Computed values

r²SCAN run on Ra2ZnTeO6 (P63mc) finished: energy of formation = -2.13 eV/atom
r²SCAN run on FeV2N3 (P-6m2) finished: energy of formation = -0.90 eV/atom
r2SCANh run on NbWO4 (Pbcn) finished: energy of formation = -2.37 eV/atom
r²SCAN run on YWN3 (Iba2) finished: energy of formation = -1.17 eV/atom
r2SCAN+U run on Ba4La2Fe3CrO12F2 (Pmma) finished: energy of formation = -2.92 eV/atom
r2SCANh run on Ag2CdSnTe2Se2 (Fmm2) finished: energy of formation = -0.37 eV/atom
r²SCAN run on Ba3SnGe3Se (C2/m) finished: energy of formation = -1.08 eV/atom
r2SCAN+rVV10 run on GeAs2O7 (P-1) finished: energy of formation = -1.45 eV/atom